DFT results

Within GGA-PBEsol, Bi$_{3}$GaIn$_{2}$ [C222, #21] (+1.6% biaxial strain in the (100) plane, other dimensions held) is found to have a mean distance to the nearest neighbour of 3.059 Å, a shortest distance from In to its first shell of neighbours of 3.068 Å and a longest distance from In to its first shell of neighbours of 3.898 Å.